Task: estimate the DFT (PBEsol) result for a sheet of GaSe (-1.2% biaxial strain in its plane).
Answer: conduction band minimum below the vacuum level 3.5 eV

Task: estimate the PBE+D3(BJ) result for SnCuO₂ in P4mm (at 3 GPa).
Answer: cell volume per atom 14 Å^3/atom

Task: estimate the DFT (PBE) result for FeMnNi in Fmm2 (+2% uniaxial strain along [100]).
Answer: a-axis lattice constant 3.566 Å, unit-cell parameter b 3.558 Å, unit-cell edge length c 10.52 Å, density 8.432 g/cc, average nearest-neighbour interatomic distance 2.480 Å and shortest Fe–X distance (X in the first shell) 2.465 Å

Q: What does PW91 give for BiTaO₄ in I4₁/a?
A: The energy relative to the Cmmm phase is -136.0 meV per atom.

Q: What does CHGNet 0.3.0+D3(BJ) (machine-learned potential) give for Al₄P₂AsSb in Pmm2 (remark: without LO-TO splitting)?
A: The ω_max(Γ) is 378 cm⁻¹.

Task: estimate the HSE06@PBE result for PbSi₂N₄ in I4̄2d.
Answer: computed band-gap energy 1.9 eV

Q: What does HSE06@PBE give for ordered SnS₀.₂₅Se₁.₇₅ in Pm?
A: The computed band-gap energy is 1.3 eV.

Q: What does DFT (PBE) give for CoNiF₄ in Cmmm (+2.4% shear strain between [001] and [010])?
A: The maximum local spin moment is 2.622 Bohr magnetons, the E_strain is -30.07 meV per atom and the shear stress τ is 0.853 GPa.

Q: What does PET-OMat-S (machine-learned potential) give for A-type Lu2O3 in P-3m1 (+1.5% biaxial strain in the (0001) plane, other dimensions held)?
A: The minimum optical phonon frequency ω_min at the Γ point (imaginary modes negative) is 97.83 cm⁻¹.

Task: estimate the vdW-DF-C09 result for Tl2Ba2CuO6 in I4/mmm (remark: doubtful).
Answer: density of states within about 0.4 eV of the Fermi energy 0.159 states/eV per atom

Q: What does CHGNet 0.3.0 (machine-learned potential) give for GeHf₂O₆ in C222 (+2% biaxial strain in the (100) plane, other dimensions held)?
A: The E_strain is 8.268 meV per atom and the avg. in-plane stress (+ = tension) is 2.929 GPa.

Q: What does PBE+D3(BJ) give for ordered GaSe₀.₂₅S₀.₇₅ in P3m1 (+1% biaxial strain in the (0001) plane)?
A: The cell volume per atom is 23 Å^3/atom.